Task: estimate the r2SCAN+SOC result for a neutral Ba interstitial in BaSrMg4 (F-43m) (24-atom cell, from the pure elements).
Answer: E$_{form}$ 2.35 eV

Task: estimate the r2SCAN result for a neutral Pb interstitial in Pb5SnS5Te (Cm) (36-atom cell, from the pure elements) (remark: doubtful: it includes the strain energy of another functional's geometry).
Answer: E$_{form}$ 1.14 eV

Q: What does r2SCAN give for a neutral yttrium antisite on the scandium site (site 3 of 4) in YSc$_2$GaN$_4$ (R3m) (48-atom cell, from the pure elements)?
A: The E$_{form}$ is 0.56 eV.

Q: What does HSE06 give for a neutral missing calcium atom (13-fold site) in dicalcium plumbide (Pnma) (24-atom cell, Pb-rich) (remark: doubtful: it includes the strain energy of another functional's geometry)?
A: The E$_{form}$ is 0.82 eV.

Task: estimate the PET-OMat-S (machine-learned potential) result for a neutral copper antisite on the silicon site in tricopper silicide (Pmmn) (32-atom cell, Si-rich).
Answer: E$_{form}$ 0.29 eV

Task: estimate the SevenNet-0 (machine-learned potential) result for the neutral lithium interstitial in MgBiO$_3$ (R$\bar{3}$) (70-atom cell, from the pure elements).
Answer: E$_{form}$ -2.57 eV

Q: What does PET-OMAD-S (machine-learned potential) give for a neutral Cd vacancy (next to 1 S and 3 Se) in Cd2Hg2SSe3 (Pm) (32-atom cell, from the pure elements)?
A: The E$_{form}$ is 2.95 eV.

Task: estimate the SevenNet-0 (machine-learned potential) result for a neutral Pt-on-Co antisite in Co2Pt (I4/mmm) (27-atom cell, Pt-rich).
Answer: E$_{form}$ -0.10 eV

Task: estimate the r2SCAN result for a neutral missing selenium atom (5-fold site) in MgY$_3$Sc$_3$Se$_8$ (R$\bar{3}$m) (30-atom cell, from the pure elements).
Answer: E$_{form}$ 4.54 eV

Q: What does PBEsol give for a neutral cobalt antisite on the nickel site (site 2 of 2) in FeCo$_8$Ni$_3$ (P$\bar{3}$1m) (36-atom cell, from the pure elements)?
A: The E$_{form}$ is -0.03 eV.

Q: What does r2SCAN+SOC give for a neutral missing carbon atom (site 3 of 3) in Ge$_7$Si$_2$C$_3$ (Cm) (36-atom cell, from the pure elements) (remark: doubtful: it includes the strain energy of another functional's geometry)?
A: The E$_{form}$ is -0.35 eV.

Task: estimate the r2SCAN+SOC result for a neutral missing yttrium atom (site 1 of 2) in Y$_3$Ag$_2$Si$_4$ (C2/m) (27-atom cell, from the pure elements) (remark: doubtful: it includes the strain energy of another functional's geometry).
Answer: E$_{form}$ 3.85 eV

Task: estimate the PBEsol result for a neutral Nb-on-Mo antisite in Nb6MoSn (Pm-3) (32-atom cell, from the pure elements).
Answer: E$_{form}$ 0.07 eV

Q: What does r2SCAN give for a neutral missing selenium atom (site 2 of 4) in Ge$_6$SSe$_4$Te (P1) (24-atom cell, from the pure elements) (remark: doubtful: it includes the strain energy of another functional's geometry)?
A: The E$_{form}$ is 1.60 eV.

Q: What does HSE06 give for a neutral palladium antisite on the aluminum site in YPd$_2$Al$_3$ (P6/mmm) (54-atom cell, from the pure elements) (remark: doubtful: it includes the strain energy of another functional's geometry)?
A: The E$_{form}$ is 0.01 eV.

Task: estimate the r2SCAN result for a neutral scandium antisite on the silver site in La$_2$ScAg (P4mm) (32-atom cell, from the pure elements).
Answer: E$_{form}$ 0.96 eV

Task: estimate the GAM result for a neutral Mg vacancy in MgScAu2 (Fm-3m) (64-atom cell, from the pure elements) (remark: doubtful).
Answer: E$_{form}$ 1.75 eV

Task: estimate the PET-OMat-S (machine-learned potential) result for a neutral missing selenium atom (next to 3 Pb and 3 Sn) in Pb$_3$Sn$_3$S$_4$Se$_2$ (P3m1) (36-atom cell, from the pure elements).
Answer: E$_{form}$ 1.97 eV

Q: What does SG4 give for a neutral Ca vacancy in CaRhAsF (P4/nmm) (32-atom cell, from the pure elements) (remark: doubtful: it includes the strain energy of another functional's geometry)?
A: The E$_{form}$ is 2.76 eV.

Task: estimate the WC result for a neutral missing strontium atom (site 1 of 2) in Sr$_3$ZrFe$_2$O$_9$ (P$\bar{3}$m1) (45-atom cell, from the pure elements) (remark: doubtful: it includes the strain energy of another functional's geometry).
Answer: E$_{form}$ 8.15 eV

Task: estimate the r2SCAN+D4 result for a neutral missing tellurium atom (site 2 of 4) in InSbSTe$_2$ (P1) (30-atom cell, from the pure elements).
Answer: E$_{form}$ 1.12 eV

Q: What does HSE06 give for a neutral nickel antisite on the tin site in Y$_6$NiSn$_2$ (P$\bar{6}$2m) (27-atom cell, from the pure elements) (remark: doubtful: it includes the strain energy of another functional's geometry)?
A: The E$_{form}$ is 0.70 eV.

Q: What does MS1 give for a neutral zirconium antisite on the hafnium site (site 2 of 4) in a sheet of ordered Hf$_{0.8}$Zr$_{0.2}$Se$_{1.6}$Te$_{0.4}$ (30-atom cell, from the pure elements) (remark: doubtful: it includes the strain energy of another functional's geometry)?
A: The E$_{form}$ is -0.12 eV.

Task: estimate the optB88-vdW result for a neutral missing carbon atom (site 3 of 3) in Ta$_2$NbC$_3$ (P$\bar{3}$m1) (48-atom cell, from the pure elements) (remark: doubtful: it includes the strain energy of another functional's geometry).
Answer: E$_{form}$ 0.76 eV